Calculated properties

isolated Al adatom on C2/m-phase CuAl(001) with Al/Cu termination, ideal bulk cut, most stable termination, unit cell with β = 125°; DFT-r2SCAN (remark: not checked against measurements); effective formation energy at 300 °C relative to the stoichiometric bulk crystal: 0.44 eV
cubic Al2Lu in Fd-3m, V_Al; DFT-PBEsol (remark: the same calculation in r2SCAN missed its lab check on diffusion in compounds); effective E_f of the defect in stoichiometric material at 300 °C: 1.61 eV